DFT results

clean W(110) surface, surface W atom (bonded to 10 W, and to N of the adsorbate; level with the adsorbate-free surface's top heavy atom) beside the adsorbed product of the step aniline → NHPh* + H* (aniline dissociates at a bond to H), coverage 0.88 per nm² by RPBE ΔSCF on r2SCAN+rVV10 geometries (remark: its lab check passed, but had no case like this; the product may have lower forms) → EB(W 4f7/2) (EF = 0, calibrated to one experimental line) 31.36 eV, W 4f7/2 core-level shift with respect to the substrate line -0.03 eV